formula, symmetry, theory, result
cubic SrBaAgBi, "F-43m, No. 216", SCAN, calculated band gap Eg 0.1 eV
tetragonal Pd2PtAl, "P4/mmm, No. 123", HSE06, DOS near EF (about ±0.2 eV) 0.322 states/eV per atom; mean Fermi velocity ⟨vF⟩ 8.871 10⁵ m/s; isotropic shear modulus μ (Hill approximation) 61.44 GPa; aggregate Young's modulus Y (VRH) 166.7 GPa; stiffness matrix element C11 264.6 GPa; stiffness matrix element C12 139.7 GPa